Calculations on gaseous AuMe(PMe3)⁺ (doublet, cation of: methyl(trimethylphosphine)gold) with ωB97X-D3(BJ) yield a Au-C distance (center to ligand) of 2.237 Å, a Au-P distance of 2.291 Å and a C-Au-P angle of 178 degrees.
With ωB97X-D3(BJ), we obtain for gaseous AuMe2⁻ (singlet, anion of: dimethylgold) a Au-C distance (center to ligand) of 2.103 Å and a C-Au-C angle of 180 degrees.
Calculations on gaseous Au(C2H4)⁺ (singlet, cation of: (ethylene)gold) with ωB97X-D3(BJ) yield a Au-C distance (center to ligand) of 2.195 Å.